We ran PBEsol on Na₂SnBrI₃ [I4mm, No. 107] (at 3 GPa) (remark: doubtful: the k-mesh, or the interpolation on it, may be too coarse) and found that its harmonic average of the effective mass of holes over crystal directions is 0.076 mₑ.
When ScHfNO2 [I212121] is calculated with HSE06, the calculated bandgap energy is 3.6 eV.
We ran LDA (VWN) on EuPd₃B [Pm3̄m, No. 221] and found that its magnetic moment per atom is 1.3 Bohr magnetons per atom.
When 1T-VS2 [P-3m1] (-1% biaxial strain in the (10-10) plane) is calculated with PBEsol+DMFT, the largest local d moment surviving at long times in the paramagnet is 0.351 μB, the max. d-shell μ_inst is 1.818 μB and the quasiparticle mass enhancement 1/Z is 1.350.
We ran PBEsol on an ultrathin sheet of ZrSnTeS₃ (remark: doubtful) and found that its WF is 5.6 eV.
We ran PBEsol+SOC on ScFeC₂ [P4/nmm, No. 129] and found that its calculated bandgap energy is 0.0 eV.
We ran PBEsol on Ti3Si [Pm-3n] (remark: doubtful) and found that its shear sound speed (polycrystalline) is 3.680 km s⁻¹ and its θ_D from the mean sound velocity is 495.5 K.
When C₈H₆O₄ [P1̄, No. 2] is calculated with PBEsol0, the calculated minimum vertical band gap is 4.413 eV.
When Nb₂P₃ [C2/m, No. 12] is calculated with r2SCAN, the heat of formation is -0.7 eV/atom.
We ran PBEsol on CuAg₃Hg₂Si₂S₈ [P1, No. 1] (at 0.5 GPa) and found that its conduction-band effective mass is 0.15 mₑ.
We ran rev-vdW-DF2 on orthorhombic tin(II) selenide [Pnma, No. 62] (+4.5% shear strain between [100] and [001]) and found that its conduction-band effective mass is 0.16 mₑ.
We ran r2SCAN on Mg₃Y₄Ag [P4/mmm, No. 123] and found that its DOS within ~0.2 eV of E_F is 0.976 states/eV per atom.